According to r²SCAN, a Ga vacancy with added H near the interface of amorphous SiO2 on β-Ga2O3(-201) (2.5 Å on the β-Ga₂O₃ side of interface 1) (remark: one site in one model; shallow levels aren't counted; includes a wider rearrangement of the stack) has a stable charge state at EF = VBM of β-Ga₂O₃ of 2 e and a stable charge with the Fermi level at the CBM of β-Ga₂O₃ of -2 e.
At the r²SCAN level, interstitial O near the amorphous Al₂O₃/β-Ga₂O₃(2̄01) interface (3.3 Å into amorphous Al₂O₃ from interface 1, bonded to 3 Al at charge +2 and to 3 Al + 1 Ga at charge -2) (remark: one site in one model; shallow levels aren't counted; probably a metastable form; the defect moves or rebonds away from this site; its depth differs with its charge) shows a stable charge state at EF = VBM of β-Ga₂O₃ of 1 e and a stable charge with the Fermi level at the CBM of β-Ga₂O₃ of -2 e.